PBEsol predicts that YP₅ (yttrium pentaphosphide) (space group P2₁/m) has an average volume per atom of 19.5 Å³/atom.
r²SCAN+rVV10 predicts that Nb1 Pd4 (space group I4/m) has a calculated E_gap of 0.00 eV.
PBEsol predicts that the (110) surface of NbCoNiAl (space group F-43m) (4.2 Å film) has a density of states N(E) averaged over approximately E_F ± 0.2 eV of 1.125 states/eV per atom, a degree of spin polarisation around E_F of -3.00 % and a highest spin magnetic moment among all atomic sites of 0.145 μ_B.
r²SCAN+rVV10 gives the Al3 Mn1 Si2 Zr3 (10-10) surface (space group P-62m) (5.7 Å slab) a density of states N(E) averaged over approximately E_F ± 0.2 eV of 0.589 states/eV per atom.
optB88-vdW gives Ir1 Pt1 Zr4 (space group P4/mcc) a density of states N(E) averaged over approximately E_F ± 0.4 eV of 1.179 states/eV per atom.
HSE06 predicts that the (100) surface of BaPt2Zn4 (space group P42/mnm) (7.9 Å film) (remark: doubtful: it includes the strain energy of another functional's geometry) has an E_surf of 1.07 J m⁻².
SCAN gives a sheet of HfSnS4 (space group P21/m) (1 layer) a VBM depth below vacuum of 6.90 eV.
PET-MAD-S 1.6 (machine-learned potential) gives the Ag1 Cu6 (11-20) surface (space group R-3) (10.2 Å slab) an E_surf of 1.64 J m⁻².
r2SCAN predicts that the (10-10) surface of CdCo2F6 (space group P-31m) (17.9 Å film) (remark: doubtful: the cells may be in different spin or electronic states, so their differences needn't come from the stated change) has an electron affinity (EA) of 3.79 eV.
PET-OMAD-S (machine-learned potential) gives carbon at the boron position (C_B) in B1 Mg2 (space group C2/m) (1-in-18 replacement) an energy of substitution of 0.69 eV.
r2SCAN gives the WC-type ZrSe (11-20) surface (15.9 Å slab) a VBM depth below vacuum of 3.44 eV.
HISS gives the Au1 Ni1 Ti2 (110) surface (space group P4mm) (6.7 Å slab) a calculated E_gap of 0.00 eV.